Q: What does HSE06 give for a substitutional La impurity at the Hf site (La_Hf) in m-hafnia (charge +1, spin 1, about C1 symmetry, nucleus: Hf with 7 O at 2.00 to 2.31 Å, 2.11 Å from the atom with the most spin) (remark: a lower, rearranged state exists; the isotropic part lacks core polarization)?
A: The ¹⁷⁷Hf A-tensor eigenvalue of smallest magnitude is -10.7 MHz, the ¹⁷⁷Hf principal hyperfine coupling constant (middle by magnitude) is -11.9 MHz and the principal component of A(¹⁷⁷Hf) with the largest absolute value is -13.0 MHz.